Computed values

c-silicon, (Cᵢ–Al(Si)) defect complex, charge 0, spin 1/2, about C2v symmetry, nucleus: Si with 4 Si at 2.36 to 2.37 Å, 4.95 Å from the atom with the most spin, mean of 4 alike; DFT-HSE06 (remark: the isotropic part lacks core polarization); isotropic hyperfine constant a(²⁹Si) -4.47 MHz; anisotropic ²⁹Si hyperfine constant b (A∥ = a + 2b) -0.21 MHz
beta-silicon nitride, Cᵢ defect, charge +3, spin 1/2, about Cs symmetry, nucleus: Si with 4 N at 1.70 to 1.86 Å, 2.83 Å from the atom with the most spin, mean of 2 alike; DD-PBE0 on HSE06 geometries (remark: the isotropic part lacks core polarization); isotropic hyperfine constant a(²⁹Si) -27.8 MHz; anisotropic ²⁹Si hyperfine constant b (A∥ = a + 2b) -2.40 MHz
alpha-quartz silica, (P(Si)–F(O)) defect complex, charge +1, spin 1/2, about C1 symmetry, nucleus: Si with 4 O at 1.59 to 1.68 Å, 2.97 Å from the atom with the most spin, mean of 2 alike; DFT-HSE06 (remark: this charge is never the stable one; the isotropic part lacks core polarization); isotropic hyperfine constant a(²⁹Si) 2.93 MHz; anisotropic ²⁹Si hyperfine constant b (A∥ = a + 2b) 0.34 MHz
4H-SiC (P63mc), vacancy of Si next to interstitial F, 4H polytype, charge -1, spin 1, on the hexagonal site of Si, about Cs symmetry, nucleus: Si with 4 C at 1.81 to 1.91 Å, 1.81 Å from the atom with the most spin, mean of 2 alike; DFT-HSE06 (remark: the isotropic part lacks core polarization); isotropic hyperfine constant a(²⁹Si) 12.3 MHz; anisotropic ²⁹Si hyperfine constant b (A∥ = a + 2b) -0.26 MHz
zinc blende Si₀.₅Ge₀.₅, Feᵢ defect, an ordered alloy, charge 0, spin 1, about Td symmetry, nucleus: Si with 4 Ge at 2.40 to 2.42 Å and 1 Fe at 2.42 Å, 2.42 Å from the atom with the most spin, mean of 4 alike; DFT-HSE06 (remark: the isotropic part lacks core polarization); isotropic hyperfine constant a(²⁹Si) 3.67 MHz; anisotropic ²⁹Si hyperfine constant b (A∥ = a + 2b) 1.91 MHz
HfSiO4 (I41/amd), vacancy of O next to interstitial H, charge -2, spin 1/2, about C1 symmetry, nucleus: Si with 4 O at 1.58 to 1.64 Å, 3.23 Å from the atom with the most spin; DD-PBE0 on HSE06 geometries (remark: the isotropic part lacks core polarization); isotropic hyperfine constant a(²⁹Si) -13.9 MHz; anisotropic ²⁹Si hyperfine constant b (A∥ = a + 2b) -1.01 MHz